{"compound": "TbNi2B2", "space_group": "C2/c", "method": "r2SCAN", "C44 [GPa]": 84.8, "C55 [GPa]": 88.8, "C66 [GPa]": 67.8, "C15 [GPa]": 2.2, "C25 [GPa]": -17.4, "C35 [GPa]": 5.7}
{"compound": "RbLaZnSe3", "space_group": "Cmcm", "method": "r²SCAN+rVV10", "distance to the convex hull [meV atom⁻¹]": 15, "cohesive energy (E_coh) [eV per atom]": 4.13, "crystal density [g/cm3]": 4.80}
{"compound": "Ba2Sr(BO3)2", "space_group": "C2/m", "method": "r2SCAN", "shear modulus G [GPa]": 34.0, "Young's modulus [GPa]": 89.5, "Poisson's ratio (μ)": 0.32, "crystal density [g/cm3]": 4.93, "bulk modulus (K) [GPa]": 76.4, "universal anisotropy factor AU": 1.4}
{"compound": "Rb2KGa3F12", "space_group": "R-3m", "method": "r2SCAN", "energy separation between the two highest valence bands [eV]": 0.00}